Simulation summary

hexagonal KBaMo₆S₆ (space group P-6, hexagonal)
functional: optB88-vdW
density of states N(E) averaged over approximately E_F ± 0.4 eV: 0.378 states/eV per atom

rhombohedral Nb₆V₇ (space group R-3m, rhombohedral)
functional: HSE06 hybrid DFT
density of states N(E) averaged over approximately E_F ± 0.4 eV: 0.739 states/eV per atom

tetragonal Hf₃Te (space group I-4, tetragonal)
functional: GGA-PBEsol
density of states N(E) averaged over approximately E_F ± 0.4 eV: 0.675 states/eV per atom
Hill-averaged shear modulus G_H: 44.33 GPa
Hill-averaged Young's modulus: 118.8 GPa
elastic modulus C11: 177.8 GPa
elastic modulus C12: 115.0 GPa
elastic modulus C13: 79.45 GPa

Cu4Al (space group P213)
functional: GGA-PBEsol
remark: doubtful
density of states N(E) averaged over approximately E_F ± 0.4 eV: 0.307 states/eV per atom

Ni9ZnSn2 (space group P4/mmm)
functional: MS1
density of states N(E) averaged over approximately E_F ± 0.4 eV: 0.571 states/eV per atom
spin polarization P close to the Fermi level: -40.24 %
maximum site-projected spin moment: 0.582 μB

monoclinic La₂CuP₂O (space group C2/m, monoclinic), -1.5% biaxial strain in (001), no Poisson relaxation
functional: GGA-PBEsol
density of states N(E) averaged over approximately E_F ± 0.4 eV: 0.136 states/eV per atom
elastic strain energy: 7.638 meV per atom
average in-plane stress (tensile positive): -4.189 GPa

trigonal La₆TiNbBi₁₀ (space group P-31m, trigonal), biaxially strained by -1% in the (0001) plane
functional: GGA-PBEsol
density of states N(E) averaged over approximately E_F ± 0.4 eV: 0.568 states/eV per atom
average in-plane stress (tensile positive): -1.151 GPa

orthorhombic Ir₃Rh₃Pt₂Al₈ (space group Fmm2, orthorhombic), Fmm2 ordering, 71% unlike pairs
functional: r2SCAN meta-GGA
density of states N(E) averaged over approximately E_F ± 0.4 eV: 0.257 states/eV per atom
energy relative to the Fmm2 ordering with 57% unlike pairs: -5.449 meV per atom